Calculated properties

LAK on r²SCAN geometries run on melt-quenched amorphous InGaZnO4 (quench rate 3 K/ps), Zn atom (bonded to 5 O; to 4 O without the defect; 2.59 Å from the defect) at interstitial H (charge -1; as a hydroxyl; nearest metals Ga at 2.4 Å, Zn at 2.6 Å, Ga at 2.6 Å, In at 2.7 Å and In at 2.9 Å) (remark: such values missed their lab check; a learned potential made the glass; metals trap two of the electrons, and in HSE06 such forms are almost never as stable as charge +1; includes a lasting rearrangement of the glass) finished: electric quadrupole interaction constant C_Q(⁶⁷Zn) = 25.7 MHz